Computed values

With scalar-relativistic CCSD(T), we obtain for the O–V pair (neutral atoms, isolated) (ΔE = E_pair − ΣE_atom, lowest electronic state identified) (remark: not checked against measurements) an interaction energy (0.9 Å apart) of 34.19 eV, an interaction energy (1 Å apart) of 17.49 eV, an interaction energy (1.1 Å apart) of 7.268 eV, an interaction energy (1.2 Å apart) of 0.838 eV, an interaction energy (1.3 Å apart) of -3.053 eV and an interaction energy (1.4 Å apart) of -5.175 eV.
With scalar-relativistic r²SCAN, we obtain for the In–Hg pair (neutral atoms, isolated) (ΔE = E_pair − ΣE_atom, lowest electronic state identified) (remark: not checked against measurements) an interaction energy (0.4 Å apart) of 8563.3 eV, an interaction energy (0.45 Å apart) of 5977.6 eV, an interaction energy (0.5 Å apart) of 4318.8 eV, an interaction energy (0.6 Å apart) of 2418.1 eV, an interaction energy (0.7 Å apart) of 1400.0 eV and an interaction energy (0.8 Å apart) of 833.2 eV.
With scalar-relativistic CCSD(T), we obtain for the Mg–Lu pair (neutral atoms, isolated) (ΔE = E_pair − ΣE_atom, lowest electronic state identified) (remark: not checked against measurements) an interaction energy (0.25 Å apart) of 8130.0 eV, an interaction energy (0.3 Å apart) of 5180.2 eV, an interaction energy (0.35 Å apart) of 3428.1 eV, an interaction energy (0.4 Å apart) of 2367.5 eV, an interaction energy (0.45 Å apart) of 1689.5 eV and an interaction energy (0.5 Å apart) of 1228.7 eV.
With scalar-relativistic r²SCAN, we obtain for the Li–Mo pair (neutral atoms, isolated) (ΔE = E_pair − ΣE_atom, lowest electronic state identified) (remark: not checked against measurements) an interaction energy (0.8 Å apart) of 67.19 eV, an interaction energy (0.9 Å apart) of 43.08 eV, an interaction energy (1 Å apart) of 27.85 eV, an interaction energy (1.1 Å apart) of 18.29 eV, an interaction energy (1.2 Å apart) of 12.23 eV and an interaction energy (1.3 Å apart) of 8.546 eV.
With scalar-relativistic ωB97M-V, we obtain for the Zr–In pair (neutral atoms, isolated) (ΔE = E_pair − ΣE_atom, lowest electronic state identified) (remark: not checked against measurements) an interaction energy (0.7 Å apart) of 975.2 eV, an interaction energy (0.8 Å apart) of 579.5 eV, an interaction energy (0.9 Å apart) of 354.1 eV, an interaction energy (1 Å apart) of 225.2 eV, an interaction energy (1.1 Å apart) of 148.0 eV and an interaction energy (1.2 Å apart) of 99.43 eV.
Calculations on the Mg–Tc pair (neutral atoms, isolated) (ΔE = E_pair − ΣE_atom, lowest electronic state identified) with scalar-relativistic MP2 (remark: not checked against measurements; less sure, as one determinant describes the pair poorly) yield an interaction energy (0.7 Å apart) of 340.9 eV and an interaction energy (0.9 Å apart) of 143.7 eV.
With scalar-relativistic CCSD(T), we obtain for the Li–Lu pair (neutral atoms, isolated) (ΔE = E_pair − ΣE_atom, lowest electronic state identified) (remark: not checked against measurements) an interaction energy (0.9 Å apart) of 49.79 eV, an interaction energy (1 Å apart) of 32.81 eV, an interaction energy (1.1 Å apart) of 21.79 eV, an interaction energy (1.2 Å apart) of 14.63 eV, an interaction energy (1.3 Å apart) of 9.973 eV and an interaction energy (1.4 Å apart) of 6.926 eV.
Calculations on an isolated pair of neutral In and Pt atoms (lowest electronic state found, relative to the separate atoms) with scalar-relativistic MP2 (remark: not checked against measurements; lacks spin-orbit coupling, which matters here) yield an interaction energy (1.8 Å apart) of 4.431 eV, an interaction energy (2 Å apart) of -1.245 eV and an interaction energy (2.2 Å apart) of -3.190 eV.